* wurtzite AlN with In on 25% of the cation sites, with the dopants confined to every second basal plane, stress-free, Al36In12N48 cell, single domain: HSE06 (remark: not checked against measurements) piezoelectric constant e33 1.19 C/m², piezoelectric constant e31 -0.55 C/m², piezoelectric constant e15 -0.38 C/m², piezoelectric constant e31,f of a clamped film -0.89 C/m²
* GaAs, Cl(As), charge +1, spin 1/2, about C3v symmetry, nucleus: As with 4 Ga at 2.45 Å, 6.16 Å from the atom with the most spin, mean of 3 alike: HSE06 (remark: this charge is never the stable one; the isotropic part lacks core polarization; in a test radical the isotropic part was over 25% off the all-electron value) principal ⁷⁵As hyperfine value (smallest in size) 75.2 MHz, principal ⁷⁵As hyperfine value (middle in size) 76.9 MHz, principal ⁷⁵As hyperfine value (largest in size) 94.5 MHz